Computed values

According to WC, the (11-20) surface plane of rhombohedral YHfP2 [R-3m, rhombohedral] (7.6 Å thick layer) (remark: doubtful: it includes the strain energy of another functional's geometry) has a surface energy of 1.72 J m⁻².
According to r2SCAN, monoclinic Mg3La3Cu3As2P4 [Cm, monoclinic] has an average bond length from P to its 4 closest atoms of 2.525 Å and an average bond length from As to its 4 closest atoms of 2.610 Å.
At the r2SCAN level, an Ag atom occupying an Au lattice site in monoclinic YAu4 [C2/m, monoclinic] (substituted fraction x = 1/24) shows a density of electronic states g(E) within roughly 0.4 eV on either side of the Fermi level of 0.270 states/eV per atom.
According to r2SCAN+rVV10, a neutral vacancy on the Ga sublattice in trigonal Mn2Ga2S5 [P-3m1, trigonal] (supercell of 36 atoms) (remark: not the ground state) has a total magnetization of the cell of 37 Bohr magnetons and a maximum atom-resolved spin moment of 4.412 Bohr magnetons.
At the PBEsol level, a (10-10) film of Ti2Sn (ca. 8 Å thick, outermost tin exchanged for lead) shows an average nearest-neighbor distance ⟨dNN⟩ of 2.692 Å, a thickness d from the bottommost to the topmost atom of 7.363 Å and a distance from a substituent to the closest unsubstituted atom of the slab of 2.806 Å.
At the HSE12s level, triclinic Cu4Ge2SeS5 [P1, triclinic] (remark: doubtful) shows a directionally averaged hole effective mass (harmonic mean) of 0.424 m_0.
According to r2SCAN, a Pb atom occupying a Na lattice site (site 1 of 2) in monoclinic Na2AcYSe4 [P2/m, monoclinic] (substituted fraction x = 1/8) has a unit-cell parameter a of 7.443 Å, a b lattice parameter of 4.303 Å, a c-axis lattice parameter of 7.494 Å, a ⟨dNN⟩ (dopant site, 6-fold coordination) of 3.031 Å and a relative variation of the volume per atom of 0.510 %.
At the LDA level, a Zn atom occupying a Si lattice site in hexagonal CaNi3Si2 [P6/mmm, hexagonal] (substituted fraction x = 1/12) (remark: doubtful: it includes the strain energy of another functional's geometry) shows a substitution energy E_sub of 0.74 eV.
At the LDA level, the (010) surface of MgSbSe2I [C2/m] (8.1 Å film) (remark: doubtful: it includes the strain energy of another functional's geometry) shows a surface energy of 0.47 J m⁻².
According to HISS, the (110) surface of Nb5In [P4/mmm] (9.6 Å film) has a density of electronic states g(E) within roughly 0.2 eV on either side of the Fermi level of 0.817 states/eV per atom.
At the PBEsol level, a (100) film of Ba2Cu2O3 (about 13 Å thick (on the ordered crystal's own axes), with Sr for the outermost Ba) shows an average nearest-neighbor distance ⟨dNN⟩ of 1.959 Å, a thickness d from the bottommost to the topmost atom of 10.26 Å and a distance from a substituent to the closest unsubstituted atom of the slab of 2.366 Å.
At the HSE06 level, a (110) film of Nb4W3Mo4 (thickness ≈ 9 Å, indices referred to the ordered cell, Co substituted for the outermost W) shows a density of electronic states g(E) within roughly 0.2 eV on either side of the Fermi level of 0.568 states/eV per atom, a degree of spin polarisation around EF of -0.24 % and a maximum atom-resolved spin moment of 1.952 Bohr magnetons.
According to HSE06, In substituting for Ga (site 3 of 3) in Ga7AlAs8 [R3] (1 in 14) has a calculated energy gap between occupied and unoccupied states of 0.159 eV.
At the PBEsol level, a neutral vacancy on the Rh sublattice in tetragonal LaRhAsO [P4/nmm, tetragonal] (supercell of 32 atoms) shows a density of electronic states g(E) within roughly 0.4 eV on either side of the Fermi level of 0.381 states/eV per atom.
At the MS0 level, the (100) surface plane of tetragonal CaMgGa2Al [I-4m2, tetragonal] (10.6 Å thick layer) shows a density of electronic states g(E) within roughly 0.2 eV on either side of the Fermi level of 0.377 states/eV per atom.
At the optB88-vdW level, tetragonal Pd3Cu2 [P4/mmm, tetragonal] (remark: doubtful: it includes the strain energy of another functional's geometry) shows a formation energy per atom of -0.07 eV per atom.
At the r2SCAN level, the (001) surface plane of tetragonal HfCo4Ge6 [I-42m, tetragonal] (12.8 Å thick layer) shows a WF of 5.07 eV.
At the r2SCAN level, orthorhombic FePtPdNi5 [Pmmm, orthorhombic] shows a unit-cell parameter a of 3.503 Å, a b lattice parameter of 5.233 Å and a c-axis lattice parameter of 5.236 Å.
According to LDA, cubic FeSeS [P213, cubic] has a me* of 0.50 m_0.
At the PET-OMAD-S (machine-learned potential) level, Sn substituting for Si in Ge9Si [I-4] (1 in 4) shows a substitution energy E_sub of 0.22 eV.
According to HSE06, tetragonal Cu2CdSiS4 [I-42m, tetragonal] has a calculated largest energy gap near the Fermi level of 2.300 eV and a calculated energy gap between occupied and unoccupied states of 2.300 eV. Experiment gives Cu2CdSiS4 (orthorhombic, Pmn21) a band gap of 2.45 eV.
According to CAM-B3LYP, a Co atom occupying a Si lattice site (next to 1 Ge, 2 Si and 1 Sn) in orthorhombic Si4Ge3Sn [Cmm2, orthorhombic] (substituted fraction x = 1/16) (remark: doubtful: the moment doesn't fit the electron count, so bands are partly filled on this k-mesh) has a calculated energy gap between occupied and unoccupied states of 0.000 eV, a total magnetization of the cell of 1.5 Bohr magnetons and a maximum atom-resolved spin moment of 1.813 Bohr magnetons.
According to LDA, the (11-20) surface of Cd3HgS2Se2 [R3m] (8.4 Å film) has a calculated E_gap of 1.16 eV.
At the r2SCAN+rVV10 level, a neutral vacancy on the Mg sublattice in cubic MgRuCoGe [F-43m, cubic] (supercell of 32 atoms) shows a density of electronic states g(E) within roughly 0.4 eV on either side of the Fermi level of 0.693 states/eV per atom.